Computed values

| crystal | space group | system | theory | remark | E$_f$ [eV] |
|---|---|---|---|---|---|
| ZnVAlO$_4$ | Imma, orthorhombic | neutral O monovacancy (next to 2 Al, 1 V and 1 Zn), 28-atom cell, μ$_i$ = μ$_i$(pure element) | HSE06 | doubtful: it includes the strain energy of another functional's geometry | 5.75 |